Computed values

Formula  Symmetry  Case  experiment  Functional  Remark  Result
amorphous In-Ga-Zn-O (In:Ga:Zn = 1:3:6)  -  In atom (with a share of the trapped electrons; neighbours O at 2.06, 2.13 and 2.15 Å; nearest metal In at 2.84 Å; 3.14 Å from the defect) at interstitial H (charge -1; as a hydroxyl; nearest metals Zn at 2.5 Å, Zn at 2.6 Å, In at 2.7 Å, In at 2.8 Å and In at 3.1 Å)  -  r²SCAN  a learned potential made the glass; metals trap two of the electrons, and in HSE06 such forms are almost never as stable as charge +1  change in atomic-sphere s occupancy Δn$_{s}$ (same atom, with the defect minus without) 0.14
amorphous In-Zn oxide (In:Zn = 2:1)  -  In atom (bonded to 6 O; to 5 O without the defect; 2.69 Å from the defect) at an O vacancy holding two H (charge +2; as one H on metal and a hydroxyl; the missing O was bonded to 3 In and 1 Zn; nearest metals In at 2.1 Å, In at 2.1 Å, In at 2.6 Å, Zn at 2.9 Å and In at 3.2 Å)  -  HSE06 on r2SCAN geometries  such values missed their lab check, which had only other elements; a learned potential made the glass  quadrupole coupling constant C_Q of ¹¹⁵In 304 MHz
a-InGaZnO$_{4}$ surface at a coverage of 6.9 OH/nm²  -  band of the O-H stretch of OH bonded to Ga and In (one mode per cell) at the reacting site before the step O-SiH2(NEt2)* + H2O → O-SiH2(OH)* + HNEt2 (earlier: SiH2(NEt2)2 binds at O-H and loses NEt2 as HNEt2), supercell cross-section 1.2 nm²  -  rev-vdW-DF2  not checked against measurements; one small patch, and a learned potential made the glass  surface-normal component of the infrared intensity per cell 13 km/mol
Ni  Fm-3m  step along [010] on the (100) surface, unreconstructed, one layer high, from the vicinal (401) surface with terraces 6.9 Å wide  -  GGA-PBEsol  such dipoles came out smaller than the few measured ones  dipole moment per step-edge period μ$_{step}$ (positive for a work function decrease) 0.181 D
beta-Ga$_{2}$O$_{3}$  C2/m  substitutional gold on the gallium site (Au$_{\mathrm{Ga}}$), Ga site in a shell of 6 O, mean radius 2.00 Å, charge states +1 and 0 with net moments of 1 μB and 0 μB respectively  -  HSE  the host also self-traps holes; such values missed their lab check  0 K emission peak width (FWHM) for capture of a VBM hole by the 0 charge state 0.50 eV
PtS$_{2}$/Ga$_{2}$S$_{3}$ heterobilayer with polar α-In$_{2}$Se$_{3}$-type Ga$_{2}$S$_{3}$  -  1×1 PtS$_{2}$ overlayer on the sixfold side of a 1×1 polar layer strained to match it, polarization directed away from the overlayer  -  optB86b-vdW  not checked against measurements; this method probably binds layers somewhat too strongly  interlayer binding energy per unit area 21.90 meV/Å²
BF$_{3}$ on fluorinated TiO$_{2}$(101) (anatase) carrying 5.2 terminal F and 5.2 bridging F per square nanometre  -  non-dissociative adsorption, θ = 0.86 nm⁻²  -  r2SCAN+rVV10  not checked against measurements  adsorption energy, defined as E(adsorbate/surface) − E(surface) − E(free adsorbate) -0.30 eV
ZnSe (space group F-43m) doped with 3.4×10²⁰ cm⁻³ Cl occupying 1.56% of the Se sublattice  -  regularly spaced neutral dopants, constrained to the pristine r2SCAN cell, no SO coupling  -  r²SCAN  the same calculation in HSE06 missed its lab check  band-filling shift of the absorption edge for as many electrons in the rigid bands of the dopant-free host 0.953 eV; electron optical mass (pristine host, rigid-band model, same carrier concentration) 0.300 m_e; unscreened plasma frequency ħω_p (rigid-band model of the undoped host, same electron density) 1.26 eV
diffusion of the interstitial C along the coincidence interface of Si-terminated CoSi2(111) with N-terminated WC-type TaN(0001)  -  domain-matched at 7:12 surface unit cells, 10.9° twist, TaN carrying strains of -2.2% and -2.2%  -  GGA-PBEsol  the same calculation in r2SCAN missed its lab check; an idealized interface; a lower structure may exist; the clean interface may be only metastable  migration barrier along [$\bar{1}$01] 2.98 eV; migration barrier along [1$\bar{2}$1] 2.98 eV
isolated N adatom on a 1T-ZrS$_{2}$ monolayer  -  -  -  GGA-PBEsol  the same calculation in r2SCAN+rVV10 missed its lab check on barriers; the adatom is metastable, as it's lower once it enters or rearranges the surface; it may sink or react before it hops  activation energy for adatom hopping along the easiest direction 1.266 eV
bond-breaking step MoO$_{2}$I$_{2}$* → MoO$_{2}$I* + I* on aluminum-precovered molybdenum (321), 5.4 Al nm⁻²  -  cell cross-section 1.11 nm^2  -  harmonic transition-state theory on r2SCAN+rVV10//rev-vdW-DF2  the same calculation in rev-vdW-DF2 missed its lab check on clean surfaces' barriers; it may split as it lands; may be too fast, as any rise to the separated fragments isn't counted  200 °C forward rate constant, log10(k/s⁻¹) 10.1; 300 °C forward rate constant, log10(k/s⁻¹) 10.5; 400 °C forward rate constant, log10(k/s⁻¹) 10.9
V_Ga-H complex near the interface of coherently strained Al$_{0.25}$Ga$_{0.75}$N on GaN(0001)  -  4.2 Å into the Al0.25Ga0.75N from interface 1, the Ga face, (0001), of GaN against Al0.25Ga0.75N  -  r²SCAN  one site in one model; not checked against measurements  E$_{bind}$ of H (isolated-atom reference, positive = stable against loss of the atom), same charge 0 with and without the atom 4.72 eV; E$_{bind}$ of H (isolated-atom reference, positive = stable against loss of the atom), same charge -1 with and without the atom 4.83 eV; E$_{bind}$ of H (isolated-atom reference, positive = stable against loss of the atom), same charge -2 with and without the atom 4.93 eV; hydrogen binding energy referenced to the isolated atom (Fermi energy at the center of the GaN bandgap, positive if favorable) 4.83 eV; binding energy relative to an isolated H atom with the Fermi level at the conduction band minimum of GaN (positive = bound) 4.26 eV
glassy Zn$_{2}$SiO$_{4}$  -  reaction Si-O + H2 → Si-H + H-O of one molecule with one Si-O bond, at one 1.62 Å bond picked for a low transition state, with the attacked Si bonded to 4 O, and the leaving O to 1 Si and 2 Zn at angles of 120° and 141° to the bond, before the molecule comes  -  r2SCAN+rVV10  a learned potential made the glass  atoms-in-molecules (AIM) charge on the Si undergoing attack 3.23 e; q$_{Bader}$(leaving O) -1.49 e
H interstitial near Si$_{3}$N$_{4}$ on both polar faces of GaN  -  in GaN, 3.7 Å from the Ga-face GaN(0001)/Si$_{3}$N$_{4}$ interface (no. 1), bonded to 1 N for q = +1 and 2 Ga for q = -1  -  HISS  one site in one model; shallow levels aren't counted; its depth differs with its charge  lowest-energy charge state with the Fermi level at the GaN valence band edge 1 e; thermodynamically stable charge state at E$_{F}$ = E$_{CBM}$ in GaN -1 e
reaction Rh(CH2CHCHCH2)(Cp)* → Rh(Cp)* + CH2CHCHCH2* on Rh(100)  -  -  -  r2SCAN+rVV10//rev-vdW-DF2  the same calculation in rev-vdW-DF2 missed its lab check; an adsorbate's ring lies on the surface, and has nearly left its metal; it probably has a faster way to split  E$_{a}$ from the adsorbed reactant 0.67 eV
crystalline GaP (F-43m) containing 6.25 Sn_Ga impurities per hundred Ga sites (1.5×10²¹ cm⁻³)  -  regularly spaced neutral dopants, constrained to the pristine r2SCAN cell, no SO coupling  -  TASK on r2SCAN geometries  not checked against measurements  E$_{F}$ − E$_{C}$ (rigid-band approximation, undoped host at the same electron concentration) 0.314 eV; Fermi-level DOS of the undoped crystal in the rigid-band approximation (RBA) at the same electron density n 9.7e+21 per eV per cm³
4H-CSi  P6$_{3}$mc  substitutional hafnium on the silicon site (Hf$_{\mathrm{Si}}$), neutral defect on a quasi-cubic Si site of the 4H lattice  -  PBEsol (partly with r2SCAN force constants) + T-matrix  not checked against measurements; from a small supercell, whose images affect the defect strongly  ν$_{res}$, lowest resonant scattering frequency of phonons, sharp or broad, from phase shifts 3.1 THz
substitutional Ti atom in the top layer of Ru(10$\bar{1}$1)  -  -  -  RPBE on rescaled rev-vdW-DF2 geometries  the same calculation in rev-vdW-DF2 missed its lab check on pure metals  substitutional energy of Ti at the Ru site (μ_Ti and μ_Ru from the pure solids) -1.33 eV; segregation energy ΔE$_{seg}$ referenced to a like site 4.4 Å beneath the surface (negative values favour this site) -0.29 eV
Pt (132)  Fm$\bar{3}$m  non-reconstructed, misoriented from the (111) plane  Pt (Fm-3m): mean surface energy 2.28 J/m² (at the melting point)  LDA on rescaled PBEsol geometries  not checked against measurements  specific surface energy 2.4 J m⁻²
single Os atom adsorbed on clean MgO(100)  -  -  -  rev-vdW-DF2  the same calculation in r2SCAN+rVV10 missed its lab check on barriers; functionals disagree on its spin  activation energy for adatom hopping along the easiest direction 0.524 eV
amorphous In-Ga-Zn-O (In:Ga:Zn = 5:1:3)  -  In atom (bonded to 5 O; 3.41 Å from the defect) at an O vacancy holding two H (charge +2; as one H on metal and a hydroxyl; the missing O was bonded to 2 In, 1 Ga and 1 Zn; nearest metals In at 2.2 Å, Zn at 2.2 Å, In at 2.3 Å, Ga at 2.3 Å and In at 3.4 Å)  -  r²SCAN  not checked against measurements; a learned potential made the glass; without the cell's charged background, about 0.2 eV higher per unit of positive charge; with the core hole its sign may differ  initial-state contribution to the In 1s binding energy shift from the average over In atoms in the defect-free film 0.09 eV; In 1s binding energy shift in the initial-state approximation, relative to the same atom without the defect 0.15 eV
the aqueous equilibrium [Sn(OH)4(H2O)2] + C10H16N2O8 ⇌ [Sn(C10H12N2O8)(H2O)2] + 4 H2O  -  ligand, in any protonation state: ethylenediaminetetraacetate  -  PBE0-D3(BJ)/SMD//B3LYP-D4 with 12 explicit outer waters  not checked against measurements, and ωB97M-V/SMD's mean absolute error on binding constants is 2.5 log units  decimal logarithm of the equilibrium constant K at 25 °C 15.5
dissociative electron ionisation of an isolated ZnCl(OAc) molecule giving neutral Zn(OAc), Cl⁺ and 2 outgoing electrons  -  -  -  CCSD(T)//ωB97X-D3(BJ)  not checked against measurements  minimum energy thermochemically required for the reaction at 0 K 17.41 eV
HfO$_{2}$  Pca2$_{1}$  silicon–scandium complex (Si$_{\mathrm{Hf}}$–Sc$_{\mathrm{Hf}}$), charge -2, spin 1/2, about C1 symmetry, nucleus: O with 1 Si at 1.68 Å and 2 Hf at 2.17 to 2.22 Å, 1.68 Å from the atom with the most spin  -  r2SCAN on HSE06 geometries  the electron may be partly the host's own; in a test radical the isotropic part was over 25% off the all-electron value  ¹⁷O isotropic hyperfine coupling constant -69.9 MHz; uniaxial hyperfine constant b of the oxygen-17 nucleus (A∥ = a + 2b) -10.6 MHz